At the MACE-MPA-0 (machine-learned potential) level, magnesium germanium nitride (P3m1) (uniaxially strained by -1.5% along [0001]) shows an E_strain of 2.063 meV/atom and an axial stress under uniaxial loading (tensile positive) of -3.518 GPa.
At the LAK level, Hf3Zr2N5 (C2/m) (-2.4% uniaxial strain along [001]) (remark: doubtful: it includes the strain energy of another functional's geometry) shows an E_strain of 13.69 meV/atom.